Computed values

With PBEsol ΔSCF on HSE06 geometries, we obtain for an O atom (bonded to 2 Si at 1.60 to 1.66 Å with an angle of 150°; 3.7 Å from the defect's centre; 0.9 Å into the amorphous SiO2 from the interface) at a Si dangling bond (backed by three Si, a centre of the Pb family) (charge -1; 0.3 Å into the Si from the interface) in a stack of SiO2 on Si(111) (remark: atoms' shifts narrowly missed their lab check; one small model of the interface) an O 1s BE shift vs. the same atom without the defect of -0.37 eV, an initial-state contribution to the O 1s core-level shift relative to the same atom without the defect of -0.37 eV and an O 1s chemical shift due to final-state effects, relative to the same atom in the defect-free system of 0.00 eV.
Calculations on the reaction Ru(hfac)2(CO)2* + H* → Ru(hfac)(CO)2* + Hhfac* on Ru(0001) (Hhfac: hexafluoroacetylacetone (enol), hfac: hexafluoroacetylacetonate) with rev-vdW-DF2 (remark: this method missed its lab check; only an estimate, as no saddle converged) yield an activation barrier with respect to the separately adsorbed reactants of 1.81 eV.
With r2SCAN+rVV10, we obtain for a vacuum-separated Hf0.5Zr0.5O2 (001) slab containing 6 cation planes and constructed from the non-centrosymmetric orthorhombic structure (space group Pca2_1) (polar axis c, Hf and Zr in alternate planes, 1×2 cell, with 2 × (OH⁻ added on the positive face and H⁺ added on the negative face), doped with 2 Gd for Hf and 1 O vacancy per 53 Å² cell, dopants in the middle layers) (remark: not checked against measurements; the doped film is only metastable) a solution energy with chemical potentials set by bixbyite-type Gd2O3 and m-HfO2 of 0.140 eV per Gd.
With r2SCAN+rVV10, we obtain for the band of the N-H stretch of NH bonded to three Ti (12 modes per cell) on TiN(111), with a full layer of NH in the places of the next N (cell covering 0.9 square nanometres) (remark: such values missed their lab check in r2SCAN+rVV10; an idealized termination) a mean harmonic wavenumber weighted by IR intensity of 3488 1/cm, a Morse-corrected vibrational frequency of 3321 1/cm and a harmonic frequency of the deuterated isotopologue (D replacing H) of 2551 1/cm.